DFT results

Sc on the Hf site next to Cu in an interstitial position (Sc(Hf)–Cu(i)) in monoclinic HfO2 (P21/c) (charge +1, spin 1/2, about C1 symmetry, nucleus: O with 1 Cu at 1.91 Å, 2 Hf at 2.11 to 2.18 Å and 1 Sc at 2.21 Å, 1.91 Å from the atom with the most spin) was studied in r2SCAN on HSE06 geometries, where its nuclear quadrupole coupling constant of ¹⁷O equals -3.64 MHz and its net spin within the atom's Voronoi cell equals 0.102 electrons.